Q: What does r2SCAN on HSE06 geometries give for the Zn_Al-Mg_Al complex in wurtzite AlN in P6_3mc (charge -1, spin 1/2, about Cs symmetry, nucleus: N with 3 Al at 1.85 to 1.88 Å and 1 Zn at 1.99 Å, 3.2 Å from the atom with the most spin, mean of 2 alike)?
A: The quadrupole coupling eQVzz/h of ¹⁴N is 1.04 MHz and the net spin on the atom (in its Voronoi cell) is 0.074 electrons.

Q: What does r2SCAN on HSE06 geometries give for Al on B's site in h-BN in P63/mmc (at the measured lattice, charge -1, spin 1/2, about Cs symmetry, nucleus: N with 2 B at 1.41 Å and 1 Al at 1.78 Å, 3.63 Å from the atom with the most spin, mean of 2 alike) (remark: this charge is never the stable one)?
A: The quadrupole coupling eQVzz/h of ¹⁴N is -2.04 MHz and the net spin on the atom (in its Voronoi cell) is 0.008 electrons.